Task: estimate the WC result for bismuth niobate (Cmc2<sub>1</sub>).
Answer: formation energy -2.20 eV/atom

Q: What does PBEsol give for Fe<sub>3</sub>Co<sub>2</sub>Ir<sub>2</sub>Cu (P4/mmm) (2/2 superlattice)?
A: The volume is 11.9 Å³/atom.

Q: What does optB88-vdW give for tetragonal MoPdCoNiGe2 (P4mm, #99) (1 + 1 superlattice) (remark: doubtful: it includes the strain energy of another functional's geometry)?
A: The formation energy is -0.10 eV/atom.

Q: What does r2SCAN give for HfTi<sub>6</sub>In (P-6m2)?
A: The formation energy is -0.03 eV/atom.

Task: estimate the r²SCAN+D3(BJ) result for orthorhombic WVS4 (#35).
Answer: lattice constant a 3.177 Å, lattice constant b 12.11 Å, lattice constant c 5.491 Å, density 5.705 g/cm³, mean distance to the nearest neighbour 2.357 Å and mean distance from V to its 6 nearest neighbours 2.351 Å

Q: What does r2SCAN give for ordered ZnIn<sub>0.5</sub>Ga<sub>0.5</sub>PO (Pm) (2/2 superlattice)?
A: The mean distance from In to its 2 nearest neighbours is 2.176 Å and the mean distance from Ga to its 2 nearest neighbours is 2.120 Å.

Q: What does CAM-B3LYP give for Al<sub>2</sub>SeSBrCl (Pm) (2/2 superlattice) (remark: doubtful: the k-mesh, or the interpolation on it, may be too coarse)?
A: The median energy of the optical transitions is 12.08 eV.

Task: estimate the HSE12s result for InAl<sub>2</sub>NP<sub>2</sub> (P3m1).
Answer: computed band gap 0.83 eV

Q: What does PET-MAD-S 1.6 (machine-learned potential) give for zirconium monogermanide (Pnma)?
A: The volume is 18.9 Å³/atom.

Task: estimate the r²SCAN+D3(BJ)-ATM result for Pt3Cu2 (R-3m).
Answer: formation energy -0.05 eV/atom

Task: estimate the PBEsol result for CuHg2BS4 (I-4).
Answer: formation energy -0.28 eV/atom

Q: What does r2SCAN give for CrNi4 (I4/m)?
A: The lattice constant a is 5.521 Å, the lattice constant c is 3.440 Å, the density is 9.085 g/cm³, the mean distance to the nearest neighbour is 2.438 Å and the mean distance from Cr to its 12 nearest neighbours is 2.451 Å.

Task: estimate the r2SCAN result for Eu2HFCl2 (P21/m) (2 + 2 superlattice).
Answer: formation energy -2.64 eV/atom

Q: What does BLYP give for ScWFe (Imma)?
A: The net magnetic moment is 0.16 μB/atom.

Q: What does PET-OMAD-S (machine-learned potential) give for ordered ScZr<sub>1.5</sub>Ti<sub>1.5</sub>P<sub>2</sub> (Pmm2) (1/1 superlattice)?
A: The shear modulus (Hill average) is 67.98 GPa, the Young's modulus (Hill average) is 173.5 GPa, the Poisson's ratio (Hill average) is 0.276, the longitudinal speed of sound in a polycrystal is 6.469 km/s, the transverse speed of sound in a polycrystal is 3.598 km/s and the elastic Debye temperature is 467.4 K.

Q: What does rev-vdW-DF2 give for Ge2SeTe (Pm)?
A: The formation energy is -0.12 eV/atom.